Computed values

| Crystal | Space group | Case | Functional | Remark | Result |
|---|---|---|---|---|---|
| quartz (silica) | P3$_{2}$21, trigonal | defect pair of S replacing O and Zr replacing Si, net spin moment: 1 μB for charge +3, 0 μB for charge +2, metastable defect configuration for charge +2 | HSE06 | it has rearranged away from the named sites; an unsure charge correction; such energies were too low in their lab check | vertical emission energy for recombination of a conduction band electron with the defect in charge state +3 5.25 eV; vertical photoionization energy for hole emission from charge state +3 2.57 eV |
| a-HfO$_{2}$ with OH at 6.7 per nm², then chlorine-substituted (Cl for OH, 6.7 per nm²) | - | recoil ejection of HfCl from the surface, outward-normal kick to the whole HfCl group incl. shared ligands, 3 Hf-O, 3 Hf-Cl and 1 Cl-Hf bonds to the surface, Hf 3.66 Å below the highest atom, 1.19 nm² cell, 0 K | r2SCAN | a learned potential made the glass | mean partial charge from Bader analysis on the chlorine attached to it before momentum transfer -0.67 e; mean partial charge from Bader analysis on the hafnium attached to it before momentum transfer 2.59 e; mean partial charge from Bader analysis on the oxygen attached to it before momentum transfer -1.27 e |